First-principles data

According to SevenNet-l3i5 (machine-learned potential), BaGa2MgSb4Sr [Cm] (remark: doubtful: it relaxed to a cell whose proportions differ from the given one's by over 8%) has a bulk modulus of 30 GPa.
According to PET-OMat-S (machine-learned potential), Co5Mn3 [Pmm2] has a bulk modulus of 90 GPa.
At the WC level, AlAuS2 [P4_2/m] (remark: doubtful: it relaxed to a cell whose proportions differ from the given one's by over 8%) shows a bulk modulus of 22 GPa.
At the MACE-MPA-0 (machine-learned potential) level, Ge2SeSn2Te3 [C2/m] shows a bulk modulus of 41 GPa.
As measured, Zr (hcp, P63/mmc) has a bulk modulus of 89.8 GPa (polycrystal, 298 K). According to PET-MAD-S 1.6 (machine-learned potential), face-centered cubic Zr has a bulk modulus of 73 GPa.
At the MACE-MPA-0 (machine-learned potential) level, TiGa3 [Pm-3m] shows a bulk modulus of 107 GPa.
According to GGA-PBEsol, Mg3O6Sc2 [R3m] has a bulk modulus of 140 GPa.
At the PET-OMat-S (machine-learned potential) level, Ag3Cu4 [I4/mmm] shows a bulk modulus of 111 GPa.
At the PET-OMAD-S+D3(BJ) (machine-learned potential) level, Hf3S5Te [P31m] shows a bulk modulus of 43 GPa.
According to HSE12s, Li3In [I4/mmm] has a bulk modulus of 25 GPa.
According to vdW-DF2, Br2Cl2Li2Mg [Cmmm] has a bulk modulus of 25 GPa.
At the PET-OMat-S (machine-learned potential) level, CaCuSe4Zn2 [I-42m] shows a bulk modulus of 49 GPa.
According to PET-OMAD-S (machine-learned potential), CHfN2V3 [Imm2] has a bulk modulus of 234 GPa.
According to SevenNet-0 (machine-learned potential), CaCu2Se2 [P-3m1] has a bulk modulus of 60 GPa.
According to PET-OMat-S (machine-learned potential), Al4CoCu2 [Cmmm] has a bulk modulus of 122 GPa.
According to PET-OMat-S (machine-learned potential), AuInPd4 [Cmmm] has a bulk modulus of 144 GPa.
At the SevenNet-0 (machine-learned potential) level, AgBaFSe [P4/nmm] shows a bulk modulus of 46 GPa.
At the PET-OMat-S (machine-learned potential) level, Zr2HgAl [I4/mmm] shows a bulk modulus of 99 GPa.
According to GGA-PBEsol, CrFeMn2 [Fm-3m] (remark: doubtful: the cell is unstable against strain in DFT) has a bulk modulus of 230 GPa.
At the HSE level, Ti2NbMo3 [R-3m] shows a bulk modulus of 201 GPa.
Experiment gives SbU (Fm-3m) a bulk modulus of 73 GPa. According to PET-OMat-S (machine-learned potential), SbU [P6_3/mmc] (starting prototype: NiAs) has a bulk modulus of 61 GPa.
According to GGA-PBEsol, Li2O3Pb [Cmc2_1] has a bulk modulus of 57 GPa.
Experimentally, ClK (Fm-3m) has a bulk modulus of 17.4 GPa (NaCl structure, 298 K, adiabatic). According to GGA-PBEsol, rock-salt ClK has a bulk modulus of 19 GPa.
At the GGA-PBEsol level, AgPd4Sn [F-43m] (lattice fixed to that of AgCu4Sn) shows a bulk modulus of 353 GPa.
According to SevenNet-0 (machine-learned potential), Ba5OSb2Se [P4/mmm] has a bulk modulus of 29 GPa.
At the PET-MAD-S 1.6 (machine-learned potential) level, CaSb4 [P2_1/c] shows a bulk modulus of 30 GPa.
At the SevenNet-l3i5 (machine-learned potential) level, TiNb5Ir2 [P-4m2] shows a bulk modulus of 217 GPa.
At the rVV10 level, FeMoO4Cl [P4/nmm] shows a bulk modulus of 37 GPa.
At the rev-vdW-DF2 level, AsFBr2 [Cm] shows a bulk modulus of 9 GPa.
At the HSE level, AuBaGaPd [R3m] shows a bulk modulus of 56 GPa.
At the r²SCAN level, AlMo5Ni6 [Immm] shows a bulk modulus of 235 GPa.
At the GGA-PBEsol level, Cs2CeI6 [P-3m1] shows a bulk modulus of 11 GPa.